DFT results

| crystal | space group | system | method | remark | result |
|---|---|---|---|---|---|
| Ta5VSn2 | P-4m2, tetragonal | - | DFT-LDA | - | electronic density of states near the Fermi level (within about 0.4 eV) 1.112 states/eV per atom |
| Y5IrZn4 | P4/mmm | - | SevenNet-l3i5 (machine-learned potential) | - | formation energy per atom -0.50 eV/atom |
| α-zirconium diiodide | P21/m, monoclinic | - | DFT-LDA | doubtful: the gap is so narrow that the bands may be inverted | CBM effective mass 0.87 m_0 |
| fluorite-type uranium dinitride(111) | - | film thickness 12.1 Å | LDA+SOC | - | γ_surf 1.40 J/m^2 |
| Ni3Ga7 | Im-3m | Pt substituting for Ni, 1 in 12 | r2SCAN meta-GGA | - | electronic density of states near the Fermi level (within about 0.4 eV) 0.246 states/eV per atom |
| PtNi2B(010) | Cmcm, orthorhombic | film thickness 8.3 Å | r2SCAN meta-GGA | - | γ_surf 1.99 J/m^2 |
| TiAu2Al | - | slab model of the (110) surface, ≈9 Å thick, Al → Tl substitution at the outermost Al sites | PBEsol+DMFT | - | maximum long-time d-shell magnetic moment in the paramagnetic phase 0.429 Bohr magnetons; largest equal-time local magnetic moment of any d shell 1.698 Bohr magnetons; quasiparticle mass enhancement 1.316 |
| indium monotelluride-II | - | Al_In center, 1/16 substitution | MS-PBEl | doubtful: it includes the strain energy of another functional's geometry | substitutional energy 0.14 eV |
| Au3In | - | (001) film, about 10 Å thick, with Sn for the outermost In | HSE06 hybrid DFT | doubtful | electronic density of states near the Fermi level (within about 0.2 eV) 0.233 states/eV per atom |
| MgHfZn(100) | P4/nmm, tetragonal | film thickness 8.0 Å | rev-vdW-DF2 | - | work function Φ 3.75 eV |
| Ga2AlN3 | C2221, orthorhombic | neutral H_i center, 48 atoms per supercell, pure elements as reference | DFT-LDA | doubtful: it includes the strain energy of another functional's geometry | E_form 2.67 eV |
| In2Al5Sb7 | I-4m2, tetragonal | neutral V_Al center (site 3 of 3), periodic cell with 28 atoms | HSE06 hybrid DFT | - | calculated largest energy gap near the Fermi level 0.752 eV; calculated electronic gap between occupied and empty levels 0.000 eV |